{"formula": "O_i at the 52.2° Σ75 (3 -4 0)/(2 -11 10) asymmetric GB in NiAl (CsCl type)", "case": "rank 2 among 141 sites, lowest MLIP energy first, solute density 0.81 nm⁻²", "xc": "DFT-PBEsol", "remark": "not checked against measurements; may depend on the cell's size", "energy of segregation from the most favourable site in bulk NiAl (negative if exothermic) [eV]": -1.79}